Relaxed structures from a DFT study of C on Sb's site at the Ga core of the 30° Shockley partial in GaSb (F-43m)

They can include metastable forms and reference structures, such as a clean host or a free molecule. Learned potentials proposed many of the starting structures, and made any amorphous part.

The defect in the dipole's cell (CGa288Sb287), relaxed in r2SCAN:
576
Lattice="23.1983 -21.2788 1.0439 21.9976 21.2788 -0.9209 0 0 17.3492" pbc="T T T"
Sb 13.516 10.186 -0.39
Ga 31.125 10.967 -0.254
Ga 16.043 11.062 -0.25
Sb 18.614 6.64 -0.199
Ga 21.13 7.51 -0.164
Ga 28.732 7.492 -0.166
Sb 28.614 10.139 -0.215
Sb 21.095 10.167 -0.179
Ga 23.605 11.041 -0.172
Sb 16.067 13.73 -0.219
Ga 26.102 14.576 -0.166
Sb 23.723 3.089 -0.075
Ga 18.676 3.985 -0.126
Ga 26.223 3.971 -0.097
Sb 26.206 6.624 -0.136
Sb 23.599 13.699 -0.137
Ga 18.593 14.6 -0.149
Sb 26.124 17.235 -0.088
Sb 18.655 17.26 -0.057
Ga 21.179 18.153 -0.032
Ga 16.461 0.448 0.059
Ga 23.838 0.435 0.055
Sb 14.018 -0.487 0.15
Ga 14.036 -3.154 0.307
Ga 29.065 -3.087 0.263
Sb 31.689 -7.495 0.433
Sb 34.218 -3.862 0.434
Ga 11.613 -6.843 0.506
Ga 34.206 -6.55 0.535
Sb 11.628 -4.227 0.51
Sb 9.103 -7.655 0.666
Ga 6.614 -3.144 0.768
Ga 36.752 -2.989 0.934
Sb 6.652 -0.462 0.931
Ga 4.215 0.475 1.044
Sb 44.59 -0.458 1.182
Ga 42.112 0.451 1.252
Sb 4.564 3.119 1.302
Sb 36.892 -0.331 1.414
Ga 7.12 3.988 1.371
Sb 7.175 6.651 1.477
Ga 37.294 4.093 1.614
Ga 9.714 7.505 1.69
Sb 12.36 3.045 1.83
Sb 37.216 6.716 1.772
Ga 12.255 11.106 1.751
Sb 34.786 3.367 1.905
Ga 14.867 3.978 1.948
Sb 14.814 6.639 1.861
Sb 32.389 10.061 1.898
Sb 17.313 10.182 1.931
Sb 10.368 -0.68 2.003
Ga 29.967 3.993 2.032
Sb 22.391 6.625 2.013
Sb 30.029 6.64 2.007
Ga 17.335 7.521 1.954
Ga 24.9 7.498 2.006
Sb 24.856 10.153 1.993
Ga 27.36 11.022 1.961
Ga 19.832 11.054 1.986
Sb 19.842 13.715 2.024
Sb 27.341 13.676 1.982
Ga 22.355 14.594 2.042
Sb 32.527 -0.399 2.133
Sb 19.947 3.093 2.067
Sb 27.483 3.092 2.073
Ga 22.451 3.971 2.079
Sb 22.403 17.253 2.132
Ga 24.911 18.147 2.107
Sb 25.141 -0.45 2.214
Ga 20.097 0.442 2.243
Ga 27.636 0.444 2.175
Ga 22.755 -17.265 2.346
Sb 17.61 -0.452 2.289
Ga 12.735 0.436 2.262
Ga 32.631 7.379 2.291
Sb 20.252 -18.163 2.384
Sb 22.816 -14.609 2.433
Ga 25.33 -13.724 2.44
Ga 22.822 -6.643 2.442
Sb 22.77 -3.987 2.371
Ga 17.751 -3.108 2.397
Ga 25.274 -3.102 2.376
Ga 17.741 -13.716 2.541
Sb 17.831 -11.069 2.528
Sb 25.364 -11.064 2.473
Ga 20.331 -10.184 2.479
Ga 27.88 -10.18 2.519
Sb 20.32 -7.53 2.459
Sb 27.877 -7.518 2.493
Ga 15.309 -6.674 2.542
Sb 15.272 -4.017 2.485
Sb 30.357 -3.96 2.476
Ga 32.864 -3.02 2.531
Ga 30.393 -6.623 2.575
Ga 10.339 -3.27 2.614
Sb 32.939 -11.092 2.684
Ga 12.838 -10.234 2.688
Sb 12.834 -7.592 2.698
Sb 35.473 -7.49 2.738
Ga 34.772 0.826 2.673
Ga 7.839 -6.734 2.824
Sb 7.846 -4.087 2.882
Ga 38.003 -6.628 2.979
Ga 8.111 0.447 2.993
Sb 38.051 -3.96 3.072
Ga 40.604 -3.116 3.162
Sb 3.049 -0.462 3.217
Ga 0.575 0.455 3.285
Sb 40.866 -0.461 3.402
Ga 38.4 0.427 3.508
Sb 8.43 3.066 3.527
Sb 38.513 3.111 3.733
Ga 10.998 3.885 3.921
Sb 10.994 6.578 3.892
Ga 35.556 7.384 3.899
Sb 13.516 10.186 3.948
Ga 33.653 4.695 3.988
C 33.604 6.737 3.972
Ga 13.515 7.505 4.003
Ga 31.131 11.041 4.019
Sb 18.607 6.634 4.14
Ga 28.664 7.485 4.117
Sb 28.628 10.146 4.106
Ga 16.038 11.071 4.086
Sb 16.055 13.741 4.117
Sb 16.153 3.092 4.161
Sb 31.324 3.216 4.157
Ga 18.669 3.976 4.215
Ga 26.213 3.967 4.231
Sb 26.159 6.621 4.173
Ga 21.124 7.508 4.174
Sb 21.093 10.167 4.157
Ga 23.603 11.044 4.163
Sb 23.609 13.704 4.198
Ga 18.583 14.602 4.194
Ga 26.116 14.586 4.167
Sb 26.16 17.248 4.245
Ga 31.327 0.512 4.311
Sb 23.718 3.084 4.257
Sb 18.635 17.262 4.291
Ga 21.157 18.153 4.313
Sb 21.39 -0.459 4.396
Sb 28.854 -0.402 4.394
Ga 16.294 0.446 4.427
Ga 23.878 0.432 4.373
Sb 23.992 -18.16 4.509
Ga 26.515 -17.262 4.522
Ga 21.497 -3.117 4.529
Sb 13.793 -0.478 4.543
Ga 18.999 -17.268 4.567
Sb 19.055 -14.611 4.647
Sb 26.585 -14.604 4.614
Ga 21.559 -13.722 4.608
Sb 21.593 -11.064 4.641
Ga 24.1 -10.177 4.637
Sb 24.092 -7.518 4.619
Ga 19.042 -6.68 4.628
Ga 26.604 -6.631 4.645
Sb 19.004 -4.016 4.562
Sb 26.56 -3.971 4.566
Ga 14.009 -3.129 4.646
Ga 29.071 -3.056 4.607
Ga 29.112 -13.723 4.679
Sb 29.153 -11.057 4.701
Ga 16.532 -10.268 4.705
Sb 16.547 -7.594 4.692
Sb 14.039 -11.222 4.802
Ga 31.679 -10.171 4.824
Sb 31.696 -7.492 4.767
Ga 11.55 -6.658 4.849
Sb 34.242 -3.863 4.764
Ga 34.216 -6.551 4.867
Sb 11.524 -3.986 4.861
Sb 9.08 -7.59 4.977
Ga 6.675 -3.157 5.101
Ga 36.799 -3.033 5.245
Sb 6.917 -0.486 5.21
Ga 34.864 0.821 5.17
Ga 4.418 0.448 5.335
Sb 44.502 -0.457 5.551
Ga 42.021 0.453 5.633
Sb 4.591 3.108 5.628
Sb 37.133 -0.403 5.69
Ga 7.134 3.981 5.691
Ga 32.649 7.378 5.684
Sb 7.186 6.646 5.802
Ga 37.329 4.083 5.931
Sb 37.233 6.711 5.919
Sb 34.819 3.349 6
Ga 9.72 7.504 6.021
Sb 32.39 10.056 6.106
Ga 12.254 11.107 6.088
Sb 12.321 3.027 6.187
Sb 14.801 6.623 6.204
Sb 30.046 6.648 6.203
Ga 14.848 3.955 6.293
Ga 29.956 4.005 6.276
Ga 17.325 7.512 6.292
Ga 24.898 7.497 6.338
Sb 17.309 10.176 6.264
Sb 24.855 10.152 6.325
Ga 19.83 11.048 6.322
Ga 27.36 11.017 6.274
Sb 27.334 13.67 6.323
Sb 32.759 -0.336 6.421
Sb 19.952 3.094 6.402
Sb 27.475 3.096 6.404
Ga 22.455 3.971 6.414
Sb 22.391 6.626 6.35
Sb 19.845 13.708 6.355
Ga 22.358 14.592 6.373
Ga 24.92 18.152 6.431
Ga 20.124 0.442 6.538
Ga 27.584 0.446 6.547
Sb 22.412 17.252 6.457
Sb 17.644 -0.457 6.558
Sb 25.104 -0.452 6.575
Sb 20.234 -18.161 6.722
Ga 22.742 -17.264 6.686
Sb 22.766 -3.989 6.712
Ga 17.754 -3.112 6.718
Ga 25.269 -3.103 6.713
Sb 22.809 -14.607 6.769
Ga 17.752 -13.707 6.787
Ga 25.323 -13.715 6.78
Sb 25.365 -11.056 6.81
Ga 20.334 -10.182 6.811
Sb 20.317 -7.528 6.799
Sb 27.888 -7.507 6.828
Ga 22.82 -6.644 6.78
Sb 15.276 -4.021 6.799
Sb 30.384 -3.937 6.806
Ga 32.897 -2.979 6.846
Ga 12.569 0.42 6.763
Sb 17.834 -11.063 6.863
Ga 12.838 -10.235 6.94
Ga 27.883 -10.171 6.858
Ga 15.315 -6.678 6.858
Ga 30.408 -6.606 6.906
Sb 32.941 -11.094 7.019
Sb 12.838 -7.596 6.957
Sb 35.469 -7.491 7.078
Ga 10.309 -3.264 7.139
Ga 7.831 -6.743 7.169
Ga 37.997 -6.631 7.326
Sb 7.822 -4.1 7.261
Sb 38.037 -3.963 7.43
Ga 40.584 -3.108 7.514
Sb 3.104 -0.454 7.478
Ga 7.938 0.473 7.499
Ga 0.626 0.456 7.561
Sb 10.291 -0.671 7.751
Sb 40.755 -0.445 7.795
Ga 38.264 0.49 7.942
Sb 8.39 3.088 7.884
Sb 38.495 3.144 8.088
Sb 10.982 6.585 8.235
Sb 33.608 6.681 8.157
Ga 36.1 7.536 8.177
Ga 10.975 3.897 8.271
Ga 33.658 4.04 8.287
Ga 13.51 7.506 8.343
Sb 13.516 10.186 8.285
Ga 31.126 10.964 8.295
Ga 28.73 7.489 8.388
Sb 28.617 10.137 8.429
Ga 16.042 11.062 8.423
Sb 16.066 13.729 8.45
Sb 16.171 3.088 8.496
Sb 31.187 3.137 8.469
Ga 18.675 3.986 8.549
Sb 18.612 6.642 8.477
Sb 26.202 6.625 8.482
Ga 21.127 7.511 8.511
Sb 21.094 10.168 8.495
Ga 23.604 11.041 8.498
Sb 23.598 13.7 8.537
Ga 18.593 14.598 8.526
Ga 26.101 14.577 8.503
Ga 31.404 0.499 8.557
Sb 23.721 3.09 8.595
Ga 26.22 3.974 8.564
Sb 26.123 17.235 8.586
Sb 18.656 17.258 8.616
Ga 21.18 18.153 8.644
Sb 21.345 -0.447 8.746
Sb 28.914 -0.438 8.69
Ga 16.461 0.448 8.732
Ga 23.837 0.436 8.724
Sb 24.002 -18.16 8.835
Ga 26.524 -17.265 8.846
Sb 14.018 -0.488 8.823
Ga 18.998 -17.265 8.91
Sb 26.59 -14.607 8.94
Ga 21.527 -13.728 8.932
Sb 19.003 -3.989 8.9
Sb 26.554 -3.982 8.899
Ga 21.497 -3.101 8.867
Ga 29.066 -3.087 8.936
Sb 19.011 -14.607 8.955
Ga 29.118 -13.734 9.009
Sb 21.587 -11.069 8.975
Sb 29.153 -11.065 9.036
Ga 16.574 -10.194 9.041
Ga 24.096 -10.184 8.974
Sb 16.563 -7.539 9.031
Sb 24.09 -7.525 8.953
Ga 19.056 -6.646 8.967
Ga 26.602 -6.641 8.979
Ga 14.036 -3.154 8.977
Sb 14.085 -11.084 9.12
Sb 31.689 -7.496 9.105
Sb 34.225 -3.866 9.104
Ga 31.677 -10.175 9.159
Ga 11.613 -6.843 9.172
Ga 34.207 -6.553 9.207
Sb 11.628 -4.226 9.181
Sb 9.102 -7.658 9.282
Ga 6.613 -3.143 9.446
Ga 36.77 -3.029 9.604
Sb 6.65 -0.462 9.61
Ga 4.213 0.475 9.72
Sb 44.59 -0.457 9.854
Ga 42.112 0.45 9.92
Sb 4.561 3.119 9.977
Ga 7.117 3.987 10.047
Sb 36.931 -0.387 10.087
Sb 7.171 6.65 10.154
Ga 37.311 4.057 10.301
Sb 37.34 6.692 10.342
Ga 9.71 7.503 10.366
Ga 32.387 7.547 10.406
Ga 12.253 11.103 10.426
Sb 12.36 3.044 10.505
Sb 34.827 3.221 10.493
Sb 14.816 6.639 10.538
Sb 32.355 10.184 10.49
Ga 14.868 3.978 10.624
Sb 29.912 6.629 10.599
Ga 17.338 7.522 10.633
Sb 17.314 10.184 10.607
Ga 27.366 11.019 10.612
Sb 27.346 13.672 10.649
Sb 10.367 -0.682 10.681
Sb 19.95 3.097 10.741
Sb 27.475 3.09 10.739
Ga 29.965 3.975 10.67
Sb 22.409 6.628 10.68
Ga 24.926 7.496 10.658
Sb 24.862 10.151 10.659
Ga 19.834 11.053 10.662
Sb 19.843 13.713 10.7
Ga 22.357 14.592 10.718
Sb 32.516 -0.432 10.804
Ga 27.626 0.437 10.843
Ga 22.456 3.973 10.751
Sb 22.403 17.251 10.808
Ga 24.912 18.144 10.783
Sb 25.133 -0.452 10.886
Ga 12.734 0.434 10.936
Ga 20.1 0.446 10.915
Ga 22.754 -17.265 11.018
Sb 22.769 -3.986 11.044
Ga 25.272 -3.104 11.047
Sb 17.612 -0.448 10.962
Sb 20.251 -18.162 11.052
Sb 22.8 -14.609 11.093
Ga 25.318 -13.728 11.109
Sb 25.358 -11.068 11.146
Ga 20.34 -10.179 11.148
Sb 20.325 -7.524 11.131
Ga 22.826 -6.642 11.114
Sb 30.35 -3.976 11.149
Ga 17.754 -3.103 11.069
Ga 17.83 -13.713 11.169
Sb 17.844 -11.061 11.196
Ga 27.875 -10.187 11.192
Sb 27.872 -7.527 11.165
Ga 15.314 -6.666 11.211
Ga 30.388 -6.636 11.248
Sb 15.274 -4.01 11.157
Ga 32.859 -3.047 11.202
Ga 12.86 -10.234 11.327
Ga 10.341 -3.274 11.287
Ga 34.804 0.713 11.341
Sb 32.937 -11.094 11.358
Sb 12.838 -7.59 11.366
Sb 35.473 -7.495 11.412
Ga 7.852 -6.763 11.474
Sb 7.853 -4.108 11.548
Ga 38.007 -6.648 11.655
Sb 38.062 -3.986 11.747
Ga 8.11 0.444 11.671
Ga 40.61 -3.124 11.838
Sb 3.047 -0.464 11.893
Ga 0.573 0.455 11.96
Sb 40.884 -0.469 12.077
Ga 38.416 0.397 12.186
Sb 8.428 3.063 12.203
Sb 38.533 3.085 12.413
Ga 36.102 7.551 12.532
Ga 10.996 3.883 12.596
Sb 10.992 6.576 12.566
Sb 13.515 10.185 12.624
Ga 33.636 4.169 12.663
Sb 33.583 6.775 12.654
Ga 13.514 7.504 12.678
Ga 31.111 11.031 12.694
Sb 16.156 3.094 12.836
Sb 31.215 3.092 12.833
Sb 18.622 6.637 12.815
Sb 26.167 6.622 12.844
Ga 21.147 7.507 12.85
Ga 28.665 7.508 12.785
Sb 21.101 10.166 12.832
Sb 28.613 10.157 12.78
Ga 23.614 11.038 12.837
Ga 16.039 11.068 12.765
Sb 16.056 13.737 12.799
Ga 26.125 14.579 12.841
Sb 23.724 3.09 12.931
Ga 18.673 3.978 12.89
Ga 26.22 3.967 12.906
Sb 23.616 13.699 12.872
Ga 18.583 14.599 12.871
Sb 26.164 17.241 12.919
Ga 23.883 0.438 13.047
Ga 31.279 0.413 12.986
Sb 18.636 17.259 12.971
Ga 21.157 18.152 12.989
Sb 28.808 -0.453 13.067
Sb 21.395 -0.447 13.071
Ga 16.296 0.447 13.102
Sb 23.989 -18.159 13.183
Ga 19.013 -17.271 13.243
Ga 26.513 -17.264 13.198
Sb 19.018 -3.992 13.236
Sb 26.541 -3.994 13.24
Ga 21.509 -3.102 13.203
Sb 13.794 -0.477 13.218
Sb 19.068 -14.614 13.323
Sb 26.571 -14.605 13.288
Ga 21.567 -13.726 13.283
Sb 21.589 -11.068 13.316
Ga 24.095 -10.185 13.312
Sb 24.084 -7.527 13.293
Ga 19.073 -6.647 13.302
Ga 26.594 -6.649 13.32
Ga 14.011 -3.129 13.32
Ga 29.049 -3.098 13.281
Ga 29.101 -13.725 13.353
Sb 29.148 -11.06 13.376
Ga 16.6 -10.189 13.379
Sb 16.581 -7.537 13.366
Sb 31.692 -7.499 13.442
Sb 34.242 -3.874 13.441
Sb 14.117 -11.092 13.474
Ga 31.675 -10.176 13.499
Ga 11.556 -6.666 13.522
Ga 34.214 -6.56 13.542
Sb 11.526 -3.992 13.535
Sb 9.084 -7.598 13.649
Ga 6.685 -3.181 13.775
Ga 36.811 -3.073 13.921
Sb 6.92 -0.503 13.885
Ga 34.893 0.71 13.854
Ga 4.421 0.441 14.01
Sb 44.504 -0.457 14.228
Ga 42.024 0.453 14.314
Sb 4.592 3.104 14.302
Sb 37.177 -0.457 14.372
Ga 7.133 3.98 14.365
Sb 7.182 6.646 14.475
Ga 37.338 4.063 14.593
Sb 37.348 6.697 14.683
Ga 9.717 7.503 14.694
Sb 34.87 3.203 14.765
Ga 12.253 11.106 14.764
Sb 12.322 3.025 14.862
Sb 14.804 6.623 14.877
Ga 32.384 7.557 14.924
Sb 17.312 10.175 14.941
Sb 32.352 10.191 14.867
Ga 14.848 3.954 14.968
Ga 29.956 3.978 14.99
Sb 22.414 6.628 15.033
Sb 29.906 6.632 14.959
Ga 17.33 7.511 14.965
Ga 24.932 7.494 15.035
Sb 24.861 10.148 15.007
Ga 19.834 11.046 14.996
Ga 27.364 11.015 14.97
Sb 19.848 13.707 15.031
Sb 27.339 13.667 15.004
Ga 22.362 14.59 15.047
Sb 32.743 -0.373 15.09
Sb 19.957 3.097 15.077
Sb 27.468 3.088 15.084
Ga 22.461 3.973 15.092
Sb 22.414 17.25 15.132
Ga 24.923 18.149 15.105
Sb 17.647 -0.453 15.234
Ga 20.128 0.446 15.214
Ga 27.578 0.436 15.227
Sb 25.098 -0.455 15.252
Sb 20.237 -18.161 15.404
Ga 22.744 -17.264 15.365
Sb 22.765 -3.988 15.388
Ga 17.757 -3.107 15.395
Ga 25.267 -3.107 15.39
Ga 12.569 0.418 15.438
Sb 22.797 -14.607 15.458
Ga 17.837 -13.709 15.509
Ga 25.314 -13.719 15.461
Sb 17.845 -11.059 15.543
Sb 25.359 -11.06 15.487
Ga 20.341 -10.178 15.491
Ga 27.878 -10.178 15.534
Sb 20.322 -7.524 15.476
Sb 27.881 -7.516 15.504
Ga 15.321 -6.67 15.538
Ga 22.823 -6.643 15.457
Sb 15.277 -4.015 15.477
Sb 30.372 -3.954 15.481
Ga 32.886 -3.007 15.524
Sb 12.842 -7.595 15.637
Ga 30.401 -6.619 15.582
Sb 32.939 -11.094 15.694
Ga 12.86 -10.237 15.651
Sb 35.467 -7.491 15.756
Ga 10.311 -3.27 15.814
Ga 7.845 -6.774 15.865
Sb 7.83 -4.122 15.942
Ga 37.996 -6.634 16.011
Sb 38.033 -3.966 16.124
Ga 40.58 -3.109 16.191
Sb 3.105 -0.457 16.153
Ga 0.628 0.456 16.238
Ga 7.939 0.471 16.171
Sb 10.291 -0.675 16.424
Sb 40.757 -0.445 16.476
Ga 38.268 0.495 16.628
Sb 8.391 3.087 16.557
Sb 38.497 3.151 16.768
Ga 10.975 3.897 16.945
Sb 10.983 6.585 16.907
Ga 36.096 7.534 16.887
Ga 33.659 4.047 16.989
Ga 13.51 7.507 17.015
Sb 33.61 6.688 17.127
Ga 31.407 0.496 17.231
Sb 16.172 3.088 17.171
Sb 31.192 3.136 17.174
Sb 21.345 -0.447 17.424
Sb 28.916 -0.438 17.365
Sb 24.004 -18.161 17.512
Ga 26.527 -17.267 17.521
Ga 21.497 -3.101 17.543
Ga 19 -17.262 17.592
Sb 26.591 -14.608 17.616
Ga 21.531 -13.727 17.64
Sb 24.09 -7.525 17.632
Ga 19.055 -6.647 17.643
Sb 19.003 -3.989 17.577
Sb 26.554 -3.982 17.576
Sb 19.017 -14.606 17.697
Ga 29.118 -13.733 17.684
Sb 21.588 -11.069 17.658
Sb 29.153 -11.064 17.712
Ga 16.574 -10.195 17.72
Ga 24.096 -10.183 17.654
Sb 16.563 -7.54 17.709
Ga 26.602 -6.64 17.656
Sb 14.085 -11.085 17.827
Ga 31.677 -10.174 17.835
